Compound  System  Functional  Remark  Result
Zn on Mo's site in free-standing monolayer 2H-MoS2  -  rev-vdW-DF2  -  lowest-energy charge state for a mid-gap Fermi level 0.00 e
Cu2O(100) with 5.6 bridging OH per nm² (a model of copper's native oxide)  reaction [C6H6N]* + MoCl5 → Cl* + [C6H6N]MoCl4 at a full inhibitor layer of aniline (bound by aniline + OH* → C6H6N* + H2O; 4.2 per nm²), 1.43 nm² cell  r²SCAN+rVV10  not checked against measurements; a surface atom is drawn up, over an unknown barrier; from a constrained structure, not a true saddle; its electronic state is in doubt  transition-state energy relative to the separated reactants 0.96 eV
amorphous InGaZnO4 with 6.9 OH per nm²  C atom (in C4H10Al; bonded to 2 H, C and Al; C-C 1.54 Å, C-Al 2.01 Å) of reacted AlEt3 (split into C4H10Al (on O) and C2H5 (on Ga)), coverage 0.86 per nm²  r²SCAN+rVV10  one small patch, and a learned potential made the glass; the surface is metastable, as it has a lower form; other products may be lower  carbon–hydrogen bond length 1.10 angstrom; height above the topmost non-hydrogen atom of the adsorbate-free surface -0.9 angstrom
the gas-phase dissociative ionization e⁻ + AlCpCl2 → AlCpCl⁺ + Cl + 2 e⁻  -  CCSD(T)//ωB97X-D3(BJ)  not checked against measurements  minimum energy thermochemically required for the reaction at 0 K 10.72 eV
beta-ZrSi  after r2SCAN structural relaxation, unit cell with c < a < b  HSE06 hybrid DFT  -  ρλ along the a axis at constant λ 26.7 ×10⁻¹⁶ Ω m²; resistivity–mean free path product for transport along b, constant-λ approximation 24.2 ×10⁻¹⁶ Ω m²; ρλ along the c axis at constant λ 21.3 ×10⁻¹⁶ Ω m²; resistivity-mean free path product ρλ in the constant-λ approximation (from the orientationally averaged conductivity) 23.9 ×10⁻¹⁶ Ω m²
Cp-covered Al/Rh-terminated RhAl(110)  cell cross-section 1.01 nm^2  RPBE//rev-vdW-DF2  not checked against measurements; at best metastable in rev-vdW-DF2; a forced packing, past saturation; lies above a mixture of thinner and denser layers in rev-vdW-DF2  E_f per adsorbate at 4.9 nm⁻² (average, referenced to CH₄(g) and H₂(g)) 7.86 eV
fully strained (unrelaxed in-plane) epitaxial Pd layer on Mo(110)  3 ML  r²SCAN+rVV10  -  work function, φ 5.22 eV; shortest distance between the first layer and substrate Mo atoms 2.69 angstrom; net Bader charge per atom of the first layer -0.28 e; abs(μ_spin) per atom (Hirshfeld, top layer) 0.00 μ_B; Ed − EF of the surface layer -1.65 eV
In_Al at the 180° (10-10) domain wall in wurtzite AlN  IDB* boundary (zigzag), defect carrying charge 0, sheet density of one defect per 93 Å²  r²SCAN+rVV10  -  shortest In bond length at the most stable site at the domain wall 2.09 angstrom; In Bader charge at the energetically favored wall site 1.56 e; shortest In bond length in the preferred domain 2.09 angstrom; QTAIM (Bader) net charge of In in its favored domain 1.56 e
free pair of neutral vanadium and mercury atoms  lowest state found, E(AB) − E(A) − E(B)  scalar-relativistic LDA  not checked against measurements  interatomic potential at 2.2 Å 0.120 eV; interatomic potential at 2.4 Å -0.487 eV; interatomic potential at 2.6 Å -0.660 eV
indium gallium oxide (amorphous, 3 In per 1 Ga)  In atom (bonded to 6 O; 2.89 Å from the defect) at an O vacancy holding two H (charge +2; as one H on metal and a hydroxyl; the missing O was bonded to 1 In and 2 Ga; nearest metals In at 1.8 Å, Ga at 1.8 Å, Ga at 2.7 Å, Ga at 2.9 Å and Ga at 3.5 Å)  r2SCAN meta-GGA  not checked against measurements; a learned potential made the glass; without the cell's charged background, about 0.2 eV higher per unit of positive charge; with the core hole its sign may differ  initial-state In 1s core-level shift (CLS) from the mean In binding energy in the defect-free film -0.40 eV; In 1s BE shift (initial state only, same atom, defective minus pristine) 0.02 eV
the gas-phase dissociative ionization e⁻ + Hhfac → CF3C(OH)CHCO + CF3⁺ + 2 e⁻  parent molecule: hexafluoroacetylacetone (enol)  ωB97M-V//ωB97X-D3(BJ)  -  minimum energy thermochemically required for the reaction at 0 K 12.72 eV
hexafluoroacetylacetone (enol) adsorbed on bare Ir(111)  not dissociated, surface concentration 0.98E14 cm-2  r²SCAN+rVV10  -  shortest O-Ir bond length between adsorbate and surface 2.04 angstrom; shortest C-Ir bond length between adsorbate and surface 2.12 angstrom; largest C-O bond length change, adsorbed minus free molecule 0.158 angstrom; largest C-C bond length change upon adsorption 0.076 angstrom; largest C-F bond length change, adsorbed minus free molecule 0.014 angstrom